## Au3Ag3In2 (P3m1), neutral In monovacancy (next to 3 Ag and 6 In), 32-atom simulation cell
TM results
electronic DOS in a window of about ±0.4 eV centered on the Fermi energy: 0.344 states/eV per atom

## Nb2PtNi (P4/mmm), neutral Pt on the Nb site, 32-atom simulation cell
BEEF-vdW results
electronic DOS in a window of about ±0.4 eV centered on the Fermi energy: 0.778 states/eV per atom